First-principles data

r²SCAN+U and HSE06 run on MnSrSeO6 [P312] finished: strongest infrared line wavenumber = 495 cm^-1, integrated intensity of the strongest infrared absorption band = 3007 km/mol, total integrated IR intensity = 6337 km/mol, highest LO frequency of the IR-active modes = 746 cm^-1
DFT (r2SCAN) run on WYN3 [R3c] finished: strongest infrared line wavenumber = 282 cm^-1, integrated intensity of the strongest infrared absorption band = 5269 km/mol, total integrated IR intensity = 15482 km/mol, highest LO frequency of the IR-active modes = 851 cm^-1
DFT (r2SCAN) run on ZnCd4S5 [R3m] finished: strongest infrared line wavenumber = 238 cm^-1, integrated intensity of the strongest infrared absorption band = 996 km/mol, total integrated IR intensity = 2830 km/mol, highest LO frequency of the IR-active modes = 330 cm^-1
DFT (r2SCAN) run on hexagonal LiZnSb [P63mc] finished: strongest infrared line wavenumber = 172 cm^-1, integrated intensity of the strongest infrared absorption band = 487 km/mol, total integrated IR intensity = 1292 km/mol, highest LO frequency of the IR-active modes = 266 cm^-1
r²SCAN+U and HSE06 run on V2MnAg2SrO8 [C2/c] finished: strongest infrared line wavenumber = 760 cm^-1, integrated intensity of the strongest infrared absorption band = 2186 km/mol, total integrated IR intensity = 10205 km/mol, highest LO frequency of the IR-active modes = 923 cm^-1
r²SCAN+rVV10 and r²SCAN run on MoRb2Se4 [Pnma] finished: strongest infrared line wavenumber = 350 cm^-1, integrated intensity of the strongest infrared absorption band = 217 km/mol, total integrated IR intensity = 746 km/mol, highest LO frequency of the IR-active modes = 368 cm^-1
r²SCAN+rVV10 and r²SCAN run on C12H14N4 [P-1] finished: strongest infrared line wavenumber = 3220 cm^-1, integrated intensity of the strongest infrared absorption band = 3458 km/mol, total integrated IR intensity = 7514 km/mol, highest LO frequency of the IR-active modes = 3256 cm^-1
r²SCAN+rVV10 and r²SCAN run on Sr3P2S8 [R-3c] finished: strongest infrared line wavenumber = 564 cm^-1, integrated intensity of the strongest infrared absorption band = 1360 km/mol, total integrated IR intensity = 3347 km/mol, highest LO frequency of the IR-active modes = 587 cm^-1
DFT (r2SCAN) run on HfTaAs3O12 [R3c] finished: strongest infrared line wavenumber = 772 cm^-1, integrated intensity of the strongest infrared absorption band = 4307 km/mol, total integrated IR intensity = 19404 km/mol, highest LO frequency of the IR-active modes = 1058 cm^-1
DFT (r2SCAN) run on La2Te4O11 [C2/c] finished: strongest infrared line wavenumber = 577 cm^-1, integrated intensity of the strongest infrared absorption band = 2302 km/mol, total integrated IR intensity = 14563 km/mol, highest LO frequency of the IR-active modes = 813 cm^-1
DFT (r2SCAN) run on La2HfO5 [Cmcm] finished: strongest infrared line wavenumber = 326 cm^-1, integrated intensity of the strongest infrared absorption band = 2279 km/mol, total integrated IR intensity = 8192 km/mol, highest LO frequency of the IR-active modes = 719 cm^-1
r²SCAN+U and HSE06 run on FeZnP2O7 [P-1] finished: strongest infrared line wavenumber = 1050 cm^-1, integrated intensity of the strongest infrared absorption band = 1747 km/mol, total integrated IR intensity = 8450 km/mol, highest LO frequency of the IR-active modes = 1240 cm^-1
r²SCAN+rVV10 and r²SCAN run on Y3NTe3 [P2_1/c] finished: strongest infrared line wavenumber = 529 cm^-1, integrated intensity of the strongest infrared absorption band = 1456 km/mol, total integrated IR intensity = 5789 km/mol, highest LO frequency of the IR-active modes = 578 cm^-1
r²SCAN+rVV10 and PBEsol run on RbGdSe2 [R-3m] finished: strongest infrared line wavenumber = 125 cm^-1, integrated intensity of the strongest infrared absorption band = 609 km/mol, total integrated IR intensity = 747 km/mol, highest LO frequency of the IR-active modes = 197 cm^-1
DFT (r2SCAN) run on strontium magnesium molybdate [I4/m] finished: strongest infrared line wavenumber = 308 cm^-1, integrated intensity of the strongest infrared absorption band = 3334 km/mol, total integrated IR intensity = 10674 km/mol, highest LO frequency of the IR-active modes = 768 cm^-1
r²SCAN and HSE06 run on AlNiY3S7 [P6_3] finished: strongest infrared line wavenumber = 217 cm^-1, integrated intensity of the strongest infrared absorption band = 1285 km/mol, total integrated IR intensity = 5971 km/mol, highest LO frequency of the IR-active modes = 503 cm^-1
r²SCAN and HSE06 run on BaCuPO4F [P2_12_12_1] finished: strongest infrared line wavenumber = 1024 cm^-1, integrated intensity of the strongest infrared absorption band = 792 km/mol, total integrated IR intensity = 4690 km/mol, highest LO frequency of the IR-active modes = 1143 cm^-1
r²SCAN+rVV10 and r²SCAN run on BaAu2SnS4 [C2221] finished: strongest infrared line wavenumber = 321 cm^-1, integrated intensity of the strongest infrared absorption band = 250 km/mol, total integrated IR intensity = 1525 km/mol, highest LO frequency of the IR-active modes = 353 cm^-1
r²SCAN+rVV10 and r²SCAN run on RhSeF [C2/m] finished: strongest infrared line wavenumber = 330 cm^-1, integrated intensity of the strongest infrared absorption band = 324 km/mol, total integrated IR intensity = 884 km/mol, highest LO frequency of the IR-active modes = 407 cm^-1
DFT (r2SCAN) run on CaNa2P4O12 [P4/nbm] finished: strongest infrared line wavenumber = 958 cm^-1, integrated intensity of the strongest infrared absorption band = 4097 km/mol, total integrated IR intensity = 11923 km/mol, highest LO frequency of the IR-active modes = 1354 cm^-1
DFT (r2SCAN) run on ZnScRhO4 [Imma] finished: strongest infrared line wavenumber = 500 cm^-1, integrated intensity of the strongest infrared absorption band = 851 km/mol, total integrated IR intensity = 4718 km/mol, highest LO frequency of the IR-active modes = 660 cm^-1
r²SCAN and HSE06 run on RhPtF6 [P-1] finished: strongest infrared line wavenumber = 513 cm^-1, integrated intensity of the strongest infrared absorption band = 751 km/mol, total integrated IR intensity = 2112 km/mol, highest LO frequency of the IR-active modes = 622 cm^-1
DFT (r2SCAN) run on BaP8 [P-1] finished: strongest infrared line wavenumber = 451 cm^-1, integrated intensity of the strongest infrared absorption band = 81.5 km/mol, total integrated IR intensity = 681 km/mol, highest LO frequency of the IR-active modes = 473 cm^-1
DFT (r2SCAN) run on CoVGe [F-43m] finished: strongest infrared line wavenumber = 300 cm^-1, integrated intensity of the strongest infrared absorption band = 3099 km/mol, total integrated IR intensity = 3247 km/mol, highest LO frequency of the IR-active modes = 378 cm^-1
r²SCAN+U and HSE06 run on TiYF6 [Immm] finished: strongest infrared line wavenumber = 490 cm^-1, integrated intensity of the strongest infrared absorption band = 941 km/mol, total integrated IR intensity = 3456 km/mol, highest LO frequency of the IR-active modes = 655 cm^-1
DFT (r2SCAN) run on KNaNdTaO5 [P4/nmm] finished: strongest infrared line wavenumber = 342 cm^-1, integrated intensity of the strongest infrared absorption band = 2073 km/mol, total integrated IR intensity = 5431 km/mol, highest LO frequency of the IR-active modes = 850 cm^-1
r²SCAN+rVV10 and r²SCAN run on PbSbF7 [P-1] finished: strongest infrared line wavenumber = 635 cm^-1, integrated intensity of the strongest infrared absorption band = 297 km/mol, total integrated IR intensity = 2115 km/mol, highest LO frequency of the IR-active modes = 696 cm^-1
r²SCAN+rVV10 and r²SCAN run on Sr4OI6 [P6_3mc] finished: strongest infrared line wavenumber = 332 cm^-1, integrated intensity of the strongest infrared absorption band = 1040 km/mol, total integrated IR intensity = 2402 km/mol, highest LO frequency of the IR-active modes = 369 cm^-1
r²SCAN+rVV10 and r²SCAN run on La4N2Se3 [C2/m] finished: strongest infrared line wavenumber = 485 cm^-1, integrated intensity of the strongest infrared absorption band = 2891 km/mol, total integrated IR intensity = 8864 km/mol, highest LO frequency of the IR-active modes = 587 cm^-1
r²SCAN and HSE06 run on CuUO4 [P21/c] finished: strongest infrared line wavenumber = 420 cm^-1, integrated intensity of the strongest infrared absorption band = 1377 km/mol, total integrated IR intensity = 5820 km/mol, highest LO frequency of the IR-active modes = 852 cm^-1
r²SCAN+rVV10 and PBEsol+U run on Li2UBr6 [P-31c] finished: strongest infrared line wavenumber = 176 cm^-1, integrated intensity of the strongest infrared absorption band = 901 km/mol, total integrated IR intensity = 1710 km/mol, highest LO frequency of the IR-active modes = 277 cm^-1
r²SCAN and PBEsol+U run on CrAlZnS4 [Imma] finished: strongest infrared line wavenumber = 341 cm^-1, integrated intensity of the strongest infrared absorption band = 865 km/mol, total integrated IR intensity = 2834 km/mol, highest LO frequency of the IR-active modes = 435 cm^-1